Calculated properties

RbKNb2O6 (Amm2, no. 38) was studied in r²SCAN, where its heat of formation equals -2.79 eV/atom.
LiRuSe3 (R-3) was studied in r²SCAN, where its heat of formation equals -0.48 eV/atom.
Within r²SCAN, Mn2Rh4NiPd (Cmmm, no. 65) (remark: doubtful: it includes the strain energy of another functional's geometry) is found to have a heat of formation of -0.16 eV/atom.
MgCrF6 (R-3, no. 148) was studied in r²SCAN (remark: doubtful: it includes the strain energy of another functional's geometry), where its heat of formation equals -3.15 eV/atom.
Within MS2, ScGa2YN4 (Pmm2, no. 25) (remark: doubtful: it includes the strain energy of another functional's geometry) is found to have a heat of formation of -0.89 eV/atom.
Within r²SCAN, K3TaSe3Te (Cmc21, no. 36) is found to have a heat of formation of -1.24 eV/atom.
Within r²SCAN, Li2CaAsP (Fmm2, no. 42) (ordered Fmm2 structure) is found to have a heat of formation of -0.95 eV/atom.
Ta4WMo3 (Fmmm, no. 69) was studied in PBEsol, where its heat of formation equals -0.17 eV/atom.
Within MACE-MPA-0 (machine-learned potential), HfZr2NbS8 (I4/mmm) is found to have a heat of formation of -1.12 eV/atom.
RbKSc2As2O (I4mm) was studied in BEEF-vdW, where its heat of formation equals -1.50 eV/atom.
Within r²SCAN, MgTi3Cu4 (R-3m, no. 166) is found to have a heat of formation of -0.08 eV/atom.
Within PBEsol, Li2TlGaSe2Te2 (P1) is found to have a heat of formation of -0.58 eV/atom.